Calculated properties

Compound; Space group; Functional; Formation energy [eV per atom]
monoclinic VLiCl3; C2/m; r²SCAN+U; -1.77